First-principles data

Calculations on TaNb3S8 [Imm2] (at 3 GPa) with r2SCAN+D3(BJ) yield a theoretical band-gap energy of 0.00 eV.